Computed values

| Compound | Space group | Theory | Calculated lowest direct band-gap energy E_dir [eV] |
|---|---|---|---|
| In2Al2GaP4As | Imm2 | HSE06 | 2.004 |